Calculated properties

Within DFT-PBEsol, the Br adatom on the (111) surface of copper (Fm3̄m) (unreconstructed (557) vicinal, 12.4 Å wide terraces separated by A steps (close-packed, square microfacets), Br in mid-terrace fcc hollows with 3 bonds to terrace Cu, Br–Br spacing 7.6 Å parallel to the steps) (remark: converged only to about 0.04 eV) is found to have a work function change relative to the clean surface of 0.00 eV.